LaMgAg (P-62m)
functional: DFT (r2SCAN)
unscreened plasma energy ħω_pl: 3.1 eV
square root of the mean-square Fermi velocity: 0.31 ×10⁶ m/s
density of states at the Fermi level for both spins: 1.05 per eV per atom
dimensionless electron–phonon coupling (EPC) strength λ: 0.67
electron–phonon transport coupling constant λ_tr: 0.67
phonon energy at which the cumulative transport electron-phonon coupling reaches half its total: 8.3 meV